Crystal	Space group	Functional	States at the Fermi level [per eV per atom]
CoPd3	I4/mmm, No. 139	DFT (r2SCAN)	0.94